ZrO$_2$(110) (Fm$\bar{3}$m) deposited on SiO$_2$(100) (I$\bar{4}$2d) by r²SCAN+rVV10 with HSE06 band edges => valence band offset E$_v$(ZrO$_2$) − E$_v$(SiO$_2$) 0.61 eV, conduction band offset E$_c$(ZrO$_2$) − E$_c$(SiO$_2$) -2.22 eV
ZrGe2 on CdS(000-1) by r²SCAN with HSE06 band edges (remark: this method failed a lab check: a barrier's change between two contacts on one III–V crystal; this method failed a lab check: a barrier's change between two nitrides or other such compounds on Si or Ge) => n-type barrier height 0.34 eV, p-type barrier height 1.82 eV